Calculated properties

Calculations on the (001) surface of Cu5Ni6Ta in P2/m (slab thickness = 6.1 Å) with HSEsol yield a calculated bandgap energy of 0.00 eV.
With PBEsol, we obtain for the (11-20) surface of Ga4AlAs4Sb in R3m (6.1 Å film) (remark: doubtful: the gap is so narrow that the bands may be crossed or inverted) a calculated bandgap energy of 0.12 eV.
With HSE06, we obtain for the (10-11) surface of Sn3As2S6 in P-3 (slab thickness = 13.2 Å) a calculated bandgap energy of 1.75 eV.
Calculations on the (10-11) surface of Ca4Pt3 in R-3m (12.4 Å film) with r2SCAN+SOC yield a calculated bandgap energy of 0.00 eV.
Calculations on InSn2SbSe5 in Cmc21 with HSE12s yield a calculated bandgap energy of 1.18 eV.
Calculations on Pd5Ir in P-6m2 with r2SCAN yield a calculated bandgap energy of 0.00 eV.
As measured, bulk InPt3 (Cu3Au type, Pm-3m) has a band gap of 0 eV (a metal, no gap). With HSE06, we obtain for the (100) surface of InPt3 in I4/mmm (slab thickness = 4.1 Å) a calculated bandgap energy of 0.00 eV.
Measurements on MgSiO3 (enstatite, Pbca) find a band gap of 8.8 eV (300 K, normal-incidence specular reflectance). With HSE06, we obtain for MgSiO3 post-perovskite a calculated bandgap energy of 7.10 eV.